DFT results

Hf2NbMo3 in R-3m, -1% biaxial strain in the (0001) plane
functional: PBEsol+D3(BJ)
density of states within about 0.2 eV of the Fermi energy: 0.581 states/eV per atom
energy relative to the unstrained structure: 3.811 meV atom⁻¹
avg. in-plane stress (+ = tension): -3.507 GPa

Mg3La3CoPd2 in P-62m
functional: r2SCAN
density of states within about 0.2 eV of the Fermi energy: 0.757 states/eV per atom

HfCoGa2 in Cmcm, +2% biaxial strain in the (100) plane, other dimensions held
functional: vdW-DF
density of states within about 0.2 eV of the Fermi energy: 0.450 states/eV per atom

Ti2Ru2CoCuAl2 in P-4m2
functional: PBEsol
density of states within about 0.2 eV of the Fermi energy: 0.528 states/eV per atom
Voigt–Reuss–Hill shear modulus: 88.73 GPa
Young's modulus (Voigt–Reuss–Hill average): 231.9 GPa
elastic constant C11: 333.0 GPa
elastic constant C12: 111.5 GPa
elastic constant C13: 159.5 GPa

Sc2Fe4SiGeC2 in Amm2
functional: r2SCAN+rVV10
remark: doubtful: the average over energy may be far from the value at the Fermi level itself, and can even change the other way
density of states within about 0.2 eV of the Fermi energy: 0.784 states/eV per atom

Ti5Mg2 in C2/m, +2.25% uniaxial strain along [010], other dimensions held
functional: WC
density of states within about 0.2 eV of the Fermi energy: 1.380 states/eV per atom

FePd3Cu in Cmcm
functional: HSE06
density of states within about 0.2 eV of the Fermi energy: 0.294 states/eV per atom
spin polarisation near the Fermi level: -34.40 %
maximum site-projected spin moment: 3.806 μB

Ge4SiC3 in R3m
functional: r2SCAN
density of states within about 0.2 eV of the Fermi energy: 0.245 states/eV per atom

Mg7Sn in P-6m2
functional: PBEsol
remark: doubtful
density of states within about 0.2 eV of the Fermi energy: 0.459 states/eV per atom

platinum monosulfide (PtS) in Fm-3m
functional: LDA
density of states within about 0.2 eV of the Fermi energy: 0.463 states/eV per atom
average v_F: 10.85 10⁵ m/s
energy relative to the P42/mmc phase: 388.2 meV atom⁻¹

Zr2SiC in P63/mmc, on the lattice of Zr2GaC
functional: LDA
density of states within about 0.2 eV of the Fermi energy: 0.364 states/eV per atom

Ge3S2Te4 in P3m1
functional: r2SCAN+rVV10
density of states within about 0.2 eV of the Fermi energy: 0.618 states/eV per atom

HfZrTi2N4 in R3m
functional: LAK
density of states within about 0.2 eV of the Fermi energy: 0.334 states/eV per atom

Mo2Co5Ni in Amm2
functional: PBEsol
density of states within about 0.2 eV of the Fermi energy: 0.890 states/eV per atom
spin polarisation near the Fermi level: -15.49 %
maximum site-projected spin moment: 0.234 μB

In4NPSb2 in P3m1
functional: TASK
density of states within about 0.2 eV of the Fermi energy: 0.115 states/eV per atom

WSnS4 in Cm, on the lattice of WSnSe4
functional: HSE06
density of states within about 0.2 eV of the Fermi energy: 0.189 states/eV per atom

Mg2Sc6O in Fm-3m, -4.5% biaxial strain in the (110) plane
functional: rev-vdW-DF2
density of states within about 0.2 eV of the Fermi energy: 1.101 states/eV per atom

WCo2Zn in P4/mmm, -1.6% biaxial strain in the (001) plane
functional: HSE06
density of states within about 0.2 eV of the Fermi energy: 0.426 states/eV per atom
average v_F: 6.570 10⁵ m/s

Pt2Si3 in P63/mmc, +0.5% uniaxial strain along [11-20]
functional: OFR2
density of states within about 0.2 eV of the Fermi energy: 0.286 states/eV per atom

LaCo2Zn2 in I4/mmm
functional: PBEsol
density of states within about 0.2 eV of the Fermi energy: 0.714 states/eV per atom
Voigt–Reuss–Hill shear modulus: 32.33 GPa
Young's modulus (Voigt–Reuss–Hill average): 88.18 GPa
elastic constant C11: 158.9 GPa
elastic constant C12: 56.56 GPa
elastic constant C13: 96.77 GPa

Hf2NbSe6 in C2/m, on the lattice of Hf2VSe6
functional: HSE06+D3(BJ)
density of states within about 0.2 eV of the Fermi energy: 0.236 states/eV per atom

FeRh2Ga3 in P4/mmm
functional: r2SCAN
density of states within about 0.2 eV of the Fermi energy: 0.295 states/eV per atom
Voigt–Reuss–Hill shear modulus: 99.68 GPa
Young's modulus (Voigt–Reuss–Hill average): 258.5 GPa
elastic constant C11: 332.3 GPa
elastic constant C12: 150.0 GPa
elastic constant C13: 150.7 GPa

W3Pt in Pm-3n
functional: TPSS
density of states within about 0.2 eV of the Fermi energy: 0.892 states/eV per atom

TaWNiAl5 in Pmm2
functional: PBEsol
density of states within about 0.2 eV of the Fermi energy: 0.469 states/eV per atom
Voigt–Reuss–Hill shear modulus: 93.80 GPa
Young's modulus (Voigt–Reuss–Hill average): 234.8 GPa
Poisson's ratio (Voigt–Reuss–Hill average): 0.251
aggregate compressional wave velocity V_P: 5.965 km/s
aggregate shear-wave velocity V_S: 3.437 km/s